[DFT-r2SCAN] Mg2Co12Ni8AlB6 [F-43m]: bulk modulus = 203 GPa
[DFT-r2SCAN] ScTa5C6 [C2/m]: bulk modulus = 312 GPa
[DFT-r2SCAN] NiPt2Ag2 [I4/mmm]: bulk modulus = 169 GPa